clean aluminum (111) surface, ordered monolayer of the thiol C18H38S (R-SH → RS* + ½ H2, R = octadecyl) by rev-vdW-DF2 (remark: not checked against measurements; a thicker slab binds a little more weakly; a small difference, which magnifies errors) → differential reaction energy per molecule from 3.63 to 4.15 molecules/nm² (negative = favorable) -1.9 eV, differential reaction energy per molecule from 4.15 to 4.84 molecules/nm² (negative = favorable) -2.4 eV
(001) face of bare monoclinic ZrO2, ordered monolayer of the phosphonic acid C12H27O3P (R-PO(OH)2 → RPO3H* + H*, R = dodecyl, H* on a surface anion) by BEEF-vdW on rev-vdW-DF2 geometries (remark: not checked against measurements; the surface may rebuild to a lower form; a small difference, which magnifies errors; at one density or more, includes a rearrangement of the surface; at one density or more, protons moved, so the layer isn't quite the equation's product) → differential reaction energy per molecule from 2.48 to 3.73 molecules/nm² (negative = favorable) -2.9 eV